First-principles data

Task: estimate the HSE06 result for tetragonal Rh3Nb2Mg [P4/mmm, No. 123].
Answer: density of states N(E) averaged over approximately E_F ± 0.2 eV 0.677 states/eV per atom

Task: estimate the HSE03+SOC result for the (100) surface of SrCaSi4 [I-4m2] (8.6 Å film).
Answer: density of states N(E) averaged over approximately E_F ± 0.2 eV 0.297 states/eV per atom

Task: estimate the PBEsol result for the (100) facet of orthorhombic Ga2Hf [Cmmm, No. 65] (3.9 Å film).
Answer: density of states N(E) averaged over approximately E_F ± 0.2 eV 0.757 states/eV per atom

Task: estimate the HSE06 result for the (001) facet of monoclinic PtSbAs [P21/c, No. 14] (6.3 Å film).
Answer: density of states N(E) averaged over approximately E_F ± 0.2 eV 0.300 states/eV per atom

Q: What does HSE06 give for the (101) facet of tetragonal SnTe3 [P4/nmm, No. 129] (8.3 Å film) (remark: doubtful)?
A: The density of states N(E) averaged over approximately E_F ± 0.2 eV is 0.248 states/eV per atom.

Task: estimate the r²SCAN+D3(BJ) result for a 2D sheet of rhombohedral Sn2VSe6 [R-3, No. 148] (1 layer) (remark: not the ground state; doubtful).
Answer: density of states N(E) averaged over approximately E_F ± 0.2 eV 0.343 states/eV per atom

Task: estimate the r2SCAN result for the (10-10) facet of hexagonal EuMg2 [P63/mmc, No. 194] (5.4 Å film).
Answer: density of states N(E) averaged over approximately E_F ± 0.2 eV 0.998 states/eV per atom, spin polarisation near the Fermi level 21.37 % and highest spin moment of any atom 7.223 Bohr magnetons

Q: What does WC give for the (010) surface of TaIr5 [Cmmm] (11.6 Å film)?
A: The density of states N(E) averaged over approximately E_F ± 0.2 eV is 0.911 states/eV per atom.

Task: estimate the r2SCAN result for the (110) facet of tetragonal Mo3Ta3C4 [P4mm, No. 99] (4.4 Å film).
Answer: density of states N(E) averaged over approximately E_F ± 0.2 eV 0.356 states/eV per atom

Task: estimate the HSE06 result for the (010) facet of monoclinic NiGeP3 [Cc, No. 9] (15.8 Å film).
Answer: density of states N(E) averaged over approximately E_F ± 0.2 eV 0.212 states/eV per atom

Task: estimate the vdW-DF3-opt1 result for rhombohedral NbTi3C2N2 [R3m, No. 160].
Answer: density of states N(E) averaged over approximately E_F ± 0.2 eV 0.376 states/eV per atom

Task: estimate the r2SCAN result for the (110) surface of Mg4Pt5Al [P4/mmm] (8.3 Å film).
Answer: density of states N(E) averaged over approximately E_F ± 0.2 eV 0.355 states/eV per atom

Task: estimate the LDA result for the (0001) facet of hexagonal Ag3Te [P63/mmc, No. 194] (9.5 Å film).
Answer: density of states N(E) averaged over approximately E_F ± 0.2 eV 0.245 states/eV per atom

Task: estimate the PBEsol result for a (110)-oriented slab of TaZrC (about 9 Å thick (on the ordered crystal's own axes), with B for the outermost C).
Answer: density of states N(E) averaged over approximately E_F ± 0.2 eV 0.663 states/eV per atom

Q: What does PBEsol give for the (110) facet of monoclinic Nb2Ta2Ti [C2/m, No. 12] (8.7 Å film)?
A: The density of states N(E) averaged over approximately E_F ± 0.2 eV is 1.461 states/eV per atom.

Q: What does r²SCAN+SOC give for the (11-20) surface of Ta2NbWC2 [P3m1] (6.2 Å film)?
A: The density of states N(E) averaged over approximately E_F ± 0.2 eV is 0.682 states/eV per atom.

Q: What does SOGGA give for the (110) facet of B2 RuV (16.8 Å film)?
A: The density of states N(E) averaged over approximately E_F ± 0.2 eV is 1.399 states/eV per atom.

Q: What does rev-vdW-DF2 give for monoclinic TiZrHfTe6 [Cm, No. 8]?
A: The density of states N(E) averaged over approximately E_F ± 0.2 eV is 0.373 states/eV per atom.

Task: estimate the r2SCAN result for the (100) facet of CrB-type scandium monosilicide (7.9 Å film).
Answer: density of states N(E) averaged over approximately E_F ± 0.2 eV 0.843 states/eV per atom

Q: What does r2SCAN give for the (10-10) surface of MgGdAg [P-62m] (6.6 Å film) (remark: not the ground state; doubtful: the cell's symmetry or starting geometry may have kept it from a lower structure)?
A: The density of states N(E) averaged over approximately E_F ± 0.2 eV is 0.726 states/eV per atom and the spin polarisation near the Fermi level is 15.29 %.

Q: What does HISS give for the (0001) surface of AsTe2 [P-3m1] (10.9 Å film)?
A: The density of states N(E) averaged over approximately E_F ± 0.2 eV is 0.821 states/eV per atom.

Q: What does LDA+SOC give for the (110) facet of orthorhombic Ir4FeRu [Pmmm, No. 47] (4.4 Å film)?
A: The density of states N(E) averaged over approximately E_F ± 0.2 eV is 1.421 states/eV per atom, the highest spin moment of any atom is 2.414 Bohr magnetons and the largest orbital moment magnitude on any atom is 0.099 Bohr magnetons.

Q: What does PBEsol give for the (001) facet of monoclinic PtCoSi2 [P21, No. 4] (14.1 Å film)?
A: The density of states N(E) averaged over approximately E_F ± 0.2 eV is 0.342 states/eV per atom.

Task: estimate the PBEsol result for the (100) facet of tetragonal Ir4Fe3Cr [I4/mmm, No. 139] (9.3 Å film) (remark: doubtful).
Answer: density of states N(E) averaged over approximately E_F ± 0.2 eV 1.146 states/eV per atom, spin polarisation near the Fermi level -4.37 % and highest spin moment of any atom 2.706 Bohr magnetons

Task: estimate the HSE12s result for the (110) facet of tetragonal Pd3FeTi4 [P4/mmm, No. 123] (6.0 Å film).
Answer: density of states N(E) averaged over approximately E_F ± 0.2 eV 0.436 states/eV per atom

Q: What does r2SCAN give for the (10-10) facet of hexagonal RuBe2 [P63/mmc, No. 194] (7.5 Å film)?
A: The density of states N(E) averaged over approximately E_F ± 0.2 eV is 0.671 states/eV per atom.

Task: estimate the r2SCAN result for monoclinic Rb3As2 [C2/c, No. 15].
Answer: density of states N(E) averaged over approximately E_F ± 0.2 eV 1.116 states/eV per atom

Task: estimate the MS0 result for the (11-20) facet of hexagonal Pt2SrSi [P6222, No. 180] (10.3 Å film).
Answer: density of states N(E) averaged over approximately E_F ± 0.2 eV 0.308 states/eV per atom

Task: estimate the HSE06 result for the (110) facet of orthorhombic AlZn2Au2 [Cmc21, No. 36] (12.5 Å film).
Answer: density of states N(E) averaged over approximately E_F ± 0.2 eV 0.220 states/eV per atom

Q: What does WC give for the (010) facet of monoclinic AlCoLa [C2/m, No. 12] (6.6 Å film)?
A: The density of states N(E) averaged over approximately E_F ± 0.2 eV is 0.829 states/eV per atom.

Task: estimate the r²SCAN+SOC result for tetragonal CuNi3 [P4/mmm, No. 123].
Answer: density of states N(E) averaged over approximately E_F ± 0.2 eV 0.996 states/eV per atom, highest spin moment of any atom 0.729 Bohr magnetons and largest orbital moment magnitude on any atom 0.047 Bohr magnetons

Task: estimate the PBEsol result for monoclinic NiTaHfSi2 [C2/m, No. 12].
Answer: density of states N(E) averaged over approximately E_F ± 0.2 eV 0.489 states/eV per atom, arithmetic mean of the Voigt and Reuss shear moduli 106.5 GPa, aggregate Young's modulus Y (VRH) 271.8 GPa, Poisson's ratio (Voigt–Reuss–Hill average) 0.276, polycrystalline P-wave velocity 5.628 km/s and transverse acoustic velocity v_T in polycrystalline form 3.133 km/s